According to PET-MAD-S 1.6 (machine-learned potential), GePb$_2$Si$_2$C$_4$Sn [P1, No. 1] (ε_[001] = +0.5%, uniaxial) has a lowest optical phonon at the zone centre (negative if imaginary) of 85.24 cm⁻¹. According to GGA-PBEsol, barium hydride nitride [P$\bar{3}$m1, No. 164] has a lowest optical phonon at the zone centre (negative if imaginary) of 79.54 cm⁻¹. At the GGA-PBEsol level, In$_2$AlPd$_9$ [Immm, No. 71] (+2.4% biaxial (001) strain at constant perpendicular cell length) shows a lowest optical phonon at the zone centre (negative if imaginary) of 55.31 cm⁻¹. At the PET-OMAD-S (machine-learned potential) level, AlGa$_4$As$_3$N$_2$ [C2, No. 5] (under 4 GPa) shows a lowest optical phonon at the zone centre (negative if imaginary) of 103.0 cm⁻¹.